We ran HISS on W on Hf's site in monoclinic HfO2 (P21/c) (net spin 2 μB at charge -2 and 1 μB at charge -3, in a metastable form at charge -2) (remark: one charge is never the lowest (negative U); the same atoms are lower as another defect; the host also self-traps holes; such values missed their lab check) and found that its vertical emission energy for radiative hole capture at charge state -3 is 4.62 eV.